Calculated properties

We ran r2SCAN on N$_2$SSe$_2$Y$_4$ (C2/m) (at 600 K) and found that its frequency below which heat is carried (50%) is 61 cm-1 and its frequency below which heat is carried (90%) is 182 cm-1.
When BeGeN2 (I-42d) (at 300 K) is calculated with r2SCAN, the frequency below which heat is carried (50%) is 116 cm-1 and the frequency below which heat is carried (90%) is 212 cm-1.
We ran r²SCAN+rVV10 on CrSbSe$_4$ (C2/m) (at 600 K) and found that its frequency below which heat is carried (50%) is 49 cm-1 and its frequency below which heat is carried (90%) is 101 cm-1.
When AgNaO (I4/mmm) (at 300 K) is calculated with r2SCAN, the frequency below which heat is carried (50%) is 45 cm-1 and the frequency below which heat is carried (90%) is 222 cm-1.
We ran r2SCAN on CuO$_{12}$Ru$_2$Sr$_6$ (C2/m) (at 300 K) and found that its frequency below which heat is carried (50%) is 55 cm-1 and its frequency below which heat is carried (90%) is 239 cm-1.
When Zn4TeSe2S (I-42m) (at 600 K) is calculated with r2SCAN, the frequency below which heat is carried (50%) is 39 cm-1 and the frequency below which heat is carried (90%) is 84 cm-1.
When orthorhombic Ge$_5$Y$_3$ (at 300 K) is calculated with r2SCAN, the frequency below which heat is carried (50%) is 41 cm-1 and the frequency below which heat is carried (90%) is 138 cm-1.
We ran r²SCAN+rVV10 on Ga3AsTeSe2 (Cm) (at 600 K) and found that its frequency below which heat is carried (50%) is 43 cm-1 and its frequency below which heat is carried (90%) is 91 cm-1.
When Ag2Al2SeS3 (C2) (at 300 K) is calculated with r2SCAN, the frequency below which heat is carried (50%) is 36 cm-1 and the frequency below which heat is carried (90%) is 223 cm-1.
When Nd$_4$O$_4$Se$_3$ (Amm2) (at 300 K) is calculated with r2SCAN, the frequency below which heat is carried (50%) is 54 cm-1 and the frequency below which heat is carried (90%) is 175 cm-1.
When corundum-type Mg$_4$O$_9$Ta$_2$ (at 300 K) is calculated with r2SCAN, the frequency below which heat is carried (50%) is 69 cm-1 and the frequency below which heat is carried (90%) is 126 cm-1.
We ran r²SCAN+rVV10 on InSbS3 (Pnma) (at 300 K) and found that its frequency below which heat is carried (50%) is 40 cm-1 and its frequency below which heat is carried (90%) is 117 cm-1.
We ran r²SCAN+U on ScWF6 (R-3) (at 300 K) and found that its frequency below which heat is carried (50%) is 52 cm-1 and its frequency below which heat is carried (90%) is 161 cm-1.
We ran r2SCAN on O$_4$PbU (Pbcm) (at 300 K) and found that its frequency below which heat is carried (50%) is 87 cm-1 and its frequency below which heat is carried (90%) is 394 cm-1.
When CdCl2-type Cl$_2$Ni (at 300 K) is calculated with r²SCAN+U+rVV10, the frequency below which heat is carried (50%) is 91 cm-1 and the frequency below which heat is carried (90%) is 167 cm-1.
We ran r²SCAN+rVV10 on BCs$_2$KP$_2$ (C2/m) (at 300 K) and found that its frequency below which heat is carried (50%) is 22 cm-1 and its frequency below which heat is carried (90%) is 87 cm-1.